TASK on r2SCAN geometries predicts that GaP (F-43m) at a substitutional B doping level of 7.7×10²⁰ cm⁻³ (Ga-site dopant fraction x = 3.12%) (periodically repeated neutral dopants, lattice constants fixed at the undoped r2SCAN values, no SOC) (remark: not checked against measurements) has a L-valley offset from the conduction band edge in the undoped material of 0.232 eV, a shift of the L-point conduction band valley relative to EC after doping of -0.019 eV, an energy of the Γ valley above the CBM (undoped) of 0.797 eV and a doping-induced change in the conduction valley offset EΓ − Ec of -0.002 eV. TASK on r2SCAN geometries gives heavily carbon-doped GaSb (F-43m, 1.1×10²¹ dopant atoms/cm³ on 6.25% of the gallium sites) (neutral dopants in a periodic supercell, lattice constants fixed at the undoped r2SCAN+rVV10 values, without SOC) (remark: not checked against measurements; its carriers are neither clearly free nor bound) a L-valley offset from the conduction band edge in the undoped material of 0.225 eV and a conduction valley offset ΔEΔ from the band edge at k/kX = 0.81 in the undoped crystal of 0.683 eV. r²SCAN predicts that GaAs (F-43m) with F on 3.12% of the As sites (6.9×10²⁰ cm⁻³) (ordered neutral dopants, lattice constants fixed at pristine r2SCAN values, dopant site symmetry mm2, SOC neglected) (remark: not checked against measurements) has a L-valley offset from the conduction band edge in the undoped material of 0.409 eV and a shift of the L-point conduction band valley relative to EC after doping of -0.125 eV. TASK on r2SCAN geometries predicts that bulk SiGe (F-43m) in which 3.12% of the silicon sites are occupied by vanadium (impurity density 7.3×10²⁰ cm⁻³) (ordered alloy supercell, periodic charge-neutral doping, pristine r2SCAN lattice constants, SOC not included) (remark: not checked against measurements) has a L-valley offset from the conduction band edge in the undoped material of 0.541 eV and a shift of the L-point conduction band valley relative to EC after doping of -0.002 eV.